## gaseous Al(OMe)2, name: dimethoxoaluminium
CCSD(T)//ωB97X-D3(BJ) results
remark: not checked against measurements
vertical ionization potential: 8.04 eV
AIE: 6.80 eV
electron affinity at the fixed neutral geometry: 1.10 eV
adiabatic electron affinity (AEA): 1.52 eV
first VDE of the corresponding monoanion: 1.88 eV

## gaseous Mo(EtCp)2, name: bis(ethylcyclopentadienyl)molybdenum
ωB97M-V//ωB97X-D3(BJ) results
vertical ionization potential: 5.77 eV
AIE: 5.65 eV

## gaseous TaF5(CO), name: carbonylpentafluorotantalum
ωB97M-V//ωB97X-D3(BJ) results
remark: not checked against measurements; probably too low, as the hole spreads too widely
vertical ionization potential: 14.39 eV

## gaseous GaMe2(AsH3), name: (arsine)dimethylgallium
ωB97M-V//ωB97X-D3(BJ) results
remark: not checked against measurements
vertical ionization potential: 6.17 eV
AIE: 5.23 eV
electron affinity at the fixed neutral geometry: 0.35 eV
adiabatic electron affinity (AEA): 0.94 eV
first VDE of the corresponding monoanion: 1.23 eV

## gaseous NiCl2(NMe3), name: dichloro(trimethylamine)nickel
ωB97M-V//ωB97X-D3(BJ) results
remark: not checked against measurements; spin-contaminated
vertical ionization potential: 9.81 eV

## gaseous SiPh, name: phenylsilicon
PBE0-D3(BJ)//ωB97X-D3(BJ) results
remark: not checked against measurements
vertical ionization potential: 6.81 eV
AIE: 6.62 eV
electron affinity at the fixed neutral geometry: 1.24 eV
adiabatic electron affinity (AEA): 1.32 eV
first VDE of the corresponding monoanion: 1.30 eV

## gaseous ZrHF2, name: difluorohydridozirconium
r2SCAN-D4//ωB97X-D3(BJ) results
remark: not checked against measurements
vertical ionization potential: 8.06 eV
AIE: 7.67 eV
electron affinity at the fixed neutral geometry: 0.65 eV
adiabatic electron affinity (AEA): 0.85 eV
first VDE of the corresponding monoanion: 0.91 eV

## gaseous ZrCl3Br, name: bromotrichlorozirconium
B2GP-PLYP-D3(BJ)//ωB97X-D3(BJ) results
vertical ionization potential: 11.24 eV

## gaseous ZrCl4(py), name: tetrachloro(pyridine)zirconium
PBE0-D3(BJ)//ωB97X-D3(BJ) results
remark: not checked against measurements
vertical ionization potential: 9.97 eV
AIE: 9.32 eV
electron affinity at the fixed neutral geometry: 1.19 eV
adiabatic electron affinity (AEA): 1.57 eV
first VDE of the corresponding monoanion: 2.30 eV

## gaseous GeCl2(py), name: dichloro(pyridine)germanium
PBE0-D3(BJ)//ωB97X-D3(BJ) results
remark: not checked against measurements
vertical ionization potential: 8.63 eV
AIE: 7.92 eV
electron affinity at the fixed neutral geometry: 0.66 eV
adiabatic electron affinity (AEA): 1.15 eV
first VDE of the corresponding monoanion: 1.50 eV

## gaseous IrCl(NH2), name: amidochloroiridium
CCSD(T)//ωB97X-D3(BJ) results
remark: not checked against measurements; a ground state's spin is unsure; spin-contaminated
vertical ionization potential: 8.95 eV
AIE: 8.81 eV
electron affinity at the fixed neutral geometry: 1.88 eV
adiabatic electron affinity (AEA): 2.21 eV

## gaseous CH3CO, name: acetyl radical
PBE0-D3(BJ)//ωB97X-D3(BJ) results
remark: not checked against measurements
vertical ionization potential: 8.61 eV
first VDE of the corresponding monoanion: 0.58 eV

## gaseous BCl2(NMe2), name: dichloro(dimethylamino)borane
CCSD(T)//ωB97X-D3(BJ) results
vertical ionization potential: 9.73 eV

## gaseous [LiCl]2, name: lithium chloride dimer
ωB97M-V//ωB97X-D3(BJ) results
remark: not checked against measurements
vertical ionization potential: 10.65 eV
AIE: 9.42 eV

## gaseous HfCp(NH2), name: amido(cyclopentadienyl)hafnium
CCSD(T)//ωB97X-D3(BJ) results
remark: not checked against measurements
vertical ionization potential: 6.26 eV
AIE: 6.02 eV
electron affinity at the fixed neutral geometry: 0.35 eV
adiabatic electron affinity (AEA): 0.42 eV
first VDE of the corresponding monoanion: 0.43 eV

## gaseous AlMe2Ph, name: dimethyl(phenyl)aluminium
PBE0-D3(BJ)//ωB97X-D3(BJ) results
remark: not checked against measurements
vertical ionization potential: 8.94 eV
AIE: 8.44 eV
adiabatic electron affinity (AEA): 0.23 eV
first VDE of the corresponding monoanion: 0.94 eV

## gaseous Ge(SiH3)4, name: tetrakis(silyl)germane
r2SCAN-D4//ωB97X-D3(BJ) results
remark: this method's mean absolute error is over its lab check's limit
vertical ionization potential: 9.27 eV

## gaseous AlF3(CO), name: carbonyltrifluoroaluminium
B2GP-PLYP-D3(BJ)//ωB97X-D3(BJ) results
remark: not checked against measurements
vertical ionization potential: 14.21 eV
electron affinity at the fixed neutral geometry: 0.03 eV
adiabatic electron affinity (AEA): 1.26 eV
first VDE of the corresponding monoanion: 2.43 eV

## gaseous GeMe, name: methylgermanium
r2SCAN-D4//ωB97X-D3(BJ) results
remark: not checked against measurements
vertical ionization potential: 7.19 eV
AIE: 7.12 eV
electron affinity at the fixed neutral geometry: 0.90 eV
adiabatic electron affinity (AEA): 0.96 eV
first VDE of the corresponding monoanion: 1.01 eV

## gaseous Hf(OtBu)4, name: tetrakis(tert-butoxo)hafnium
ωB97M-V//ωB97X-D3(BJ) results
remark: not checked against measurements
vertical ionization potential: 9.24 eV
AIE: 8.55 eV

## gaseous Bi(OMe)3, name: trimethoxobismuth
ωB97M-V//ωB97X-D3(BJ) results
remark: not checked against measurements
vertical ionization potential: 9.72 eV
AIE: 8.84 eV
adiabatic electron affinity (AEA): 0.74 eV
first VDE of the corresponding monoanion: 2.46 eV

## gaseous CoS2, name: cobalt disulfide
r2SCAN-D4//ωB97X-D3(BJ) results
remark: not checked against measurements; a ground state's spin is unsure
vertical ionization potential: 9.15 eV
IP_ad (cation rearranges during geometry optimization): 7.30 eV
electron affinity at the fixed neutral geometry: 3.56 eV
adiabatic electron affinity (AEA): 3.62 eV
first VDE of the corresponding monoanion: 3.64 eV

## gaseous SnH2(SiH3), name: dihydrido(silyl)tin
PBE0-D3(BJ)//ωB97X-D3(BJ) results
remark: not checked against measurements
vertical ionization potential: 7.92 eV
AIE: 7.20 eV
electron affinity at the fixed neutral geometry: 1.40 eV
adiabatic electron affinity (AEA): 2.11 eV
first VDE of the corresponding monoanion: 2.63 eV

## gaseous BaF, name: barium monofluoride
r2SCAN-D4//ωB97X-D3(BJ) results
remark: not checked against measurements
vertical ionization potential: 4.73 eV
AIE: 4.69 eV
electron affinity at the fixed neutral geometry: 0.62 eV
adiabatic electron affinity (AEA): 0.64 eV
first VDE of the corresponding monoanion: 0.66 eV